* ordered Ba0.75Ca0.25S [Cmmm]: HSE06 hybrid DFT calculated energy gap 3.03 eV
* LaPdGa3 [I-4m2]: r2SCAN meta-GGA unscreened Drude plasma energy 4.90 eV, lowest bare plasma energy over all polarisations 4.71 eV, lowest volume plasmon energy E_p 13.38 eV, solar absorptance of an opaque sample 42 %, fraction of daylight transmitted by a 10-nm-thick film 25 %, spectral extent of optical hyperbolicity 0.00 eV
* Zn3NiCa4 [Pmm2]: r2SCAN meta-GGA CIE 1976 lightness 85, colour parameter a* 0.00, b* 5, C* value in CIELAB color space 5
* TiMn3Ca3SrO12 [Amm2]: r2SCAN meta-GGA paramagnetic Curie–Weiss temperature -404 K
* Cd2LiIO6 [R-3]: r2SCAN meta-GGA principal EFG component V_zz at the I site -0.109 ×10²¹ V/m², EFG asymmetry parameter η at the I site 0.00, abs(C_Q) for I 1.82 MHz, highest NQR transition frequency for I 0.546 MHz, principal EFG component V_zz at the O site 13.2 ×10²¹ V/m², EFG asymmetry parameter η at the O site 0.25
* NiMo5Ti6 [Cmmm]: r2SCAN meta-GGA Im ε_inter at ħω = 3 eV 19, Im ε_inter at ħω = 5 eV 12
* Ir6WSc [P4/mmm]: r2SCAN meta-GGA mean Bader atomic volume of scandium 8.7 Å³, mean Bader atomic volume of tungsten 11.9 Å³, mean Bader atomic volume of iridium 16.2 Å³
* BiYRb2O4 [P2/m]: r2SCAN meta-GGA d_NN(Y–O) 2.31 Å, d_NN(Bi–O) 2.42 Å, d_NN(Rb–O) 2.87 Å
* Zn3PdLa [P63/mmc]: r2SCAN meta-GGA 5d-projected local density of states at the Fermi level per eV per lanthanum atom 1.06, 4f-projected local density of states at the Fermi level per eV per lanthanum atom 0.12, 4d-projected local density of states at the Fermi level per eV per palladium atom 0.26, 3d-projected local density of states at the Fermi level per eV per zinc atom 0.009
* Al2Zn2Sc [I4/mmm]: r2SCAN meta-GGA maximum ρλ over the transport axes 38.1 ×10⁻¹⁶ Ω m²
* Al4PdCoY2 [Amm2]: r2SCAN meta-GGA real permittivity ε′ at 633 nm -1.8, ε_2 at 633 nm 19
* TiInAg3S4 [P-43m]: r2SCAN+rVV10 splitting of the top two valence bands 0.00 eV